amorphous Al2O3 with 7.2 OH/nm², reaction MoF6 → MoF5* + F* at a full inhibitor layer of bis(dimethylamino)dimethylsilane (bound by SiMe2(NMe2)2 + H* → SiC4H12N* + C2H7N; 1.8 per nm²), 1.11 nm² cell / HSE06-D3(BJ)//r²SCAN+rVV10 (remark: not checked against measurements; in the adsorbed product the ligand only bridges to the surface; one patch of a glass that a learned potential made; other bonds change too; the slab has a lower form) / reaction energy before product desorption, relative to the separated reactants -2.34 eV